- clean Ir(111) surface, Al atom (bonded to H and 2 C) of intact adsorbed AlHMe2, surface coverage 0.98 nm⁻²: r2SCAN on r2SCAN+rVV10 geometries (remark: at best metastable, as a reacted form is lower) Bader charge of Al (ground state) 2.21 e
- amorphous In-Zn oxide (In:Zn = 1:3), Zn atom (bonded to 4 O; 2.95 Å from the defect) at an O vacancy (charge +2; the missing O was bonded to 1 In and 4 Zn; nearest metals Zn at 2.0 Å, Zn at 2.1 Å, Zn at 2.3 Å, In at 2.4 Å and Zn at 3.0 Å): DFT-r2SCAN (remark: not checked against measurements; a learned potential made the glass; includes a lasting rearrangement of the glass; without the cell's charged background, about 0.2 eV higher per unit of positive charge; with the core hole its sign may differ) initial-state Zn 1s binding-energy shift (relative to its element's mean in the defect-free film) 0.21 eV, initial-state Zn 1s binding-energy shift (relative to the same atom without the defect) -0.12 eV
- monoclinic HfO2, carbon–copper complex (C_O–Cu_i), charge 0, spin 1/2, on the O site with 4 Hf at a mean 2.20 Å, about C1 symmetry, nucleus: Cu with 1 C at 1.87 Å, 2 O at 1.91 to 1.98 Å and 3 Hf at 2.59 to 2.72 Å, part of the defect, 1.87 Å from the atom with the most spin: DD-PBE0 on HSE06 geometries (remark: not checked against measurements; the sign means little, as η is near 1) quadrupole coupling eQVzz/h of ⁶³Cu 47.9 MHz
- organosilicate glass (SiCOH) with one methyl group to three Si (modelled as Si30C10O55H30), reaction Si-CH3 + HBr → Si-Br + CH4 of one molecule with one Si-CH3 bond, at one 1.83 Å bond picked as typical, with the attacked Si bonded to 3 O and 1 C, and the leaving C to 3 H and 1 Si at angles of 110°, 111° and 111° to the bond: r2SCAN+rVV10 (remark: this method missed its lab check on reaction energies; the glass is a bond-switching model) free energy of reaction (each gas at 1 bar, with the by-product removed to the gas, 25 °C) -0.83 eV, free energy of reaction (each gas at 1 bar, with the by-product removed to the gas, 400 °C) -0.79 eV, free energy of reaction (each gas at 1 bar, with the by-product removed to the gas, 900 °C) -0.71 eV